DFT results

Sr2MnO3 (C2/c)
functional: a learned potential, which relaxed it where DFT didn't
average atomic volume at the MLIP-relaxed geometry: 14.84 A^3/atom
E_form (relaxed and evaluated with an ML potential): -2.647 eV atom⁻¹
distance to the convex hull for the structure optimised solely with a machine-learnt potential: 59 meV per atom